DFT results

At the PBEsol level, a nanosheet of MoS₆W₂ (under an in-plane biaxial strain of -1%) shows an ionization energy of 5.78 eV.
At the LDA level, Be₂MgP₂ (space group P3̄m1) (uniaxially strained by -1.6% along [112̄0]) (remark: without LO-TO splitting) shows a maximum zone-center phonon frequency (no LO-TO splitting) of 547 cm⁻¹.